{"compound": "Co₂GaNb₂Sb", "space_group": "I4̄2d, tetragonal", "method": "r²SCAN", "E_form [eV/atom]": -0.4}
{"compound": "ordered Mg₀.₂₅Zn₀.₅Cd₀.₂₅Te₀.₅Se₀.₅", "space_group": "Pm, monoclinic", "method": "HSE", "E_form [eV/atom]": -0.8}
{"compound": "BeSTe₃Zn₃", "space_group": "R3m, rhombohedral", "method": "DFT-LDA", "E_form [eV/atom]": -0.5}
{"compound": "AsMoO₆Sr", "space_group": "P312, trigonal", "method": "r²SCAN", "E_form [eV/atom]": -2.1}